Computed values

Compound  Symmetry  Functional  Density of states N(E) averaged over approximately E$_{F}$ ± 0.2 eV [states/eV per atom]  Mean Fermi speed [10⁵ m/s]  Spin polarization ratio near the Fermi energy [%]  Maximum atom-resolved spin moment [μ_B]
CrIr$_{2}$Rh  P4/mmm, no. 123  TM  0.768  5.267  41.42  1.969